First-principles data

Within r²SCAN + SOC, holes in MgZnSeS [P3m1] is found to have a thermopower S with 1e+18 carriers/cm³ at 900 K of 670 uV/K, a thermopower S with 1e+19 carriers/cm³ at 900 K of 472 uV/K, a thermopower S with 1e+20 carriers/cm³ at 900 K of 282 uV/K and a thermopower S with 1e+21 carriers/cm³ at 900 K of 128 uV/K. BaSrMgBi2 [Cmc2_1] (at 600 K) was studied in r²SCAN+rVV10, where its heat-carrier mean free path (median) equals 10 nm, its median group velocity vg of the heat carriers equals 1.4 km/s and its median τ of heat-carrying phonons equals 7.1 ps. Within r²SCAN+U and HSE06, eldfellite-type NaV(SO4)2 is found to have an ε_inf of 2.70, an ionic permittivity of 4.73, a refractive index n of 1.64, an optical birefringence of 0.112, a reflectivity below the band gap of 0.059 and an electronic polarizability volume of 12.8 Å³ per formula unit. Within r²SCAN+rVV10, NiAs-type LaI is found to have a wavenumber of the most intense Raman band of 79 1/cm. Within r2SCAN, ordered NiGe0.75Si0.25 [P2_1/m] (at 300 K) (remark: metallic, and in good metals electrons carry most of the heat; the lattice part leaves out scattering by electrons, so may be too high) is found to have a PBEsol Wiedemann-Franz electronic thermal conductivity κel at room temperature of 69 W m-1 K-1, a κph of 6.1 W m-1 K-1, an isotope-pure lattice thermal conductivity (LTC) of 6.2 W m-1 K-1, a polycrystalline lattice thermal conductivity (100 nm grain size) of 4.3 W m-1 K-1, a phonon thermal diffusivity Dph of 2.1 mm²/s, a ρc_v of 2.94 MJ/(m³ K) and a specific-heat-weighted anharmonic phonon linewidth in percent of frequency of 1.3. Within r2SCAN, Sn3O4 [P4_2/mbc] is found to have a dν/dP of the highest-wavenumber mode of 5.7 cm-1/GPa, a Grüneisen constant of the highest-frequency vibration of 0.59, a minimum mode Grüneisen parameter γ_min (ω ≥ 50 cm-1) of -3.1 and a bulk modulus B of 64 GPa. CaAl4O7 [C2/c] was studied in r2SCAN (remark: without LO-TO splitting), where its top zone-centre optical mode equals 967 1/cm. Ta3AlC2 MAX phase (at 300 K) was studied in r2SCAN, where its 3rd-order/2nd-order force ratio in percent for thermal displacements with classical statistics equals 12, its percent of heat-carrying phonon scattering due to four-phonon processes equals 8 and its percentage of lattice thermal conductivity from wave-like tunnelling equals 0.00. TiFeRuGe [F-43m] was studied in r2SCAN, where its total (electronic + ionic) dielectric constant equals 55.0. SrVO3 [P21/m] was studied in r²SCAN+U, where its highest phonon frequency ω_max equals 877 1/cm, its frequency of the highest longitudinal optical (LO) mode at the Γ point equals 865 1/cm, its ⟨ωph⟩ equals 345 1/cm, its ΘD from the first moment of the phonon DOS equals 661 K, its largest frequency gap in the phonon band structure equals 22 1/cm and its ZPE equals 64.1 meV per atom. Within HSE06 + SOC, hexagonal Pt2Si is found to have a σa/τ (undoped, 300 K) of 240 ×10¹⁸ per Ω m s, a σa/τ (undoped, 600 K) of 240 ×10¹⁸ per Ω m s, a σa/τ (undoped, 900 K) of 250 ×10¹⁸ per Ω m s, an intrinsic c-axis conductivity normalised by the relaxation time τ at room temperature of 390 ×10¹⁸ per Ω m s, an intrinsic c-axis conductivity normalised by the relaxation time τ at 600 K of 380 ×10¹⁸ per Ω m s and an intrinsic c-axis conductivity normalised by the relaxation time τ at 900 K of 380 ×10¹⁸ per Ω m s. Within r²SCAN + SOC, holes in CaV2O6 [C2/m] (remark: The holes are so heavy that they may hop rather than move in bands, which the calculation assumes) is found to have a thermopower S with 1e+18 carriers/cm³ at room temperature of 773 uV/K, a thermopower S with 1e+19 carriers/cm³ at room temperature of 575 uV/K, a thermopower S with 1e+20 carriers/cm³ at room temperature of 380 uV/K and a thermopower S with 1e+21 carriers/cm³ at room temperature of 202 uV/K. Within HSE06, BaLaCuS3 [Pnma] is found to have an ε_inf of 6.07, a refractive index n of 2.46, an optical birefringence of 0.045, a reflectivity below the band gap of 0.179 and an electronic polarizability volume of 21.4 Å³ per formula unit. Sc3GaN [Pm-3m] was studied in r2SCAN, where its rms atomic displacement of scandium per Cartesian direction at 298 K equals 0.074 Å, its rms atomic displacement of gallium per Cartesian direction at 298 K equals 0.079 Å and its rms atomic displacement of nitrogen per Cartesian direction at 298 K equals 0.064 Å. Within r2SCAN, Ca2AgO3 [C2/m] is found to have an enthalpy of formation of -2.19 eV per atom. MgZn2F6 [P4_2/mnm] was studied in r2SCAN, where its rms atomic displacement of magnesium per Cartesian direction at 0 K equals 0.050 Å, its rms atomic displacement of zinc per Cartesian direction at 0 K equals 0.042 Å and its rms atomic displacement of fluorine per Cartesian direction at 0 K equals 0.062 Å.